First-principles data

r2SCAN predicts that CaIn2P2 [P63/mmc, #194] has a density ρ of 4.44 g cm⁻³, a signed distance to the hull of all other phases (positive above) of -69 meV atom⁻¹ and a cohesive energy of the solid of 3.51 eV/atom.